When PbAgBi (No. 186) is calculated with HISS, the mean atomic volume is 28.0 Å³/atom.
When Pb<sub>4</sub>SSe<sub>2</sub>Te (No. 10) (+1.6% biaxial strain in the (001) plane, other dimensions held) is calculated with PET-OMat-S (machine-learned potential), the lowest optical-branch frequency at the BZ center (negative for an imaginary mode) is -61.72 1/cm.